DFT results

ordered BaSr0.5Ca0.5BiBr [R3m, rhombohedral] by AM05+SOC (remark: doubtful: it includes the strain energy of another functional's geometry) => energy of mixing from BaCaBiBr and BaSrBiBr in the R-3m structure 5.317 meV/atom